Simulation summary

LiCu<sub>3</sub>Al<sub>4</sub>O<sub>8</sub> [C2, No. 5], -1% biaxial strain in the (010) plane by SevenNet-l3i5 (machine-learned potential) -> elastic strain energy 1.444 meV atom⁻¹, average in-plane stress (tensile positive) -1.986 GPa
KCdSb [P6<sub>3</sub>mc, No. 186] by PET-OMat-S (machine-learned potential) (remark: without LO-TO splitting) -> highest-frequency Γ mode without LO–TO splitting 146 1/cm
Ba<sub>2</sub>ZrPbO<sub>6</sub> [P4/mmm, No. 123], +2% uniaxial strain along [110], other dimensions held by PET-OMat-S+D3(BJ) (machine-learned potential) -> elastic strain energy 4.383 meV atom⁻¹, uniaxial stress (tension positive) 4.428 GPa
LuGa<sub>2</sub>AlO<sub>6</sub> [R3, No. 146] by r2SCAN -> mean atomic volume 10.1 A^3/atom
MnFeCo2 [P4/mmm] by PW91 -> density of states within about 0.2 eV of the Fermi energy 0.508 states/eV per atom, mean carrier speed at the Fermi energy 2.976 10⁵ m/s, spin polarisation near the Fermi level 60.77 %, maximum local spin moment 3.113 μ_B
Ta3Ga [Pm-3n] by PET-OMat-S (machine-learned potential) -> lowest zone-centre optic mode frequency (negative when imaginary) 53.12 1/cm
MgCd<sub>2</sub>S<sub>3</sub> [P6<sub>3</sub>mc, No. 186], -1% biaxial strain in the (10-10) plane by PBE -> mean atomic volume 24.8 A^3/atom
TiNbC<sub>2</sub> [R-3m, No. 166] by MACE-MPA-0 (machine-learned potential) -> mean atomic volume 10.8 A^3/atom
TiTaSi<sub>2</sub> [P-6m2, No. 187] by LDA -> density of states within about 0.2 eV of the Fermi energy 0.409 states/eV per atom, mean carrier speed at the Fermi energy 6.646 10⁵ m/s
NaCuH<sub>2</sub>O<sub>2</sub> [C2, No. 5] by PBEsol -> direction-averaged hole mass m<sub>h</sub> (harmonic mean) 2.690 mₑ
InCoF4 [P-43m], on the lattice of InTiF4 by LDA -> density of states within about 0.2 eV of the Fermi energy 1.008 states/eV per atom, spin polarisation near the Fermi level -84.04 %, maximum local spin moment 3.005 μ_B
ordered In<sub>0.5</sub>Al<sub>0.5</sub>N [P3m1, No. 156] by HSE06 -> computed direct band gap 2.053 eV [measured: In0.5Al0.5N (alloy, wurtzite, P63mc): optical gap = 2.56 eV (film, sputtered on sapphire, degenerate n-type 10^20-10^21 cm-3, Burstein-Moss shifted)]